Calculated properties

[HSE06] rhombohedral Cl6In2Pb [R3], on the lattice of In2PbBr6: calculated minimum direct energy gap = 3.955 eV
[HSE06] tetragonal AsFrNa2S4 [I-42m], +1.5% biaxial strain in the (100) plane: calculated minimum direct energy gap = 3.344 eV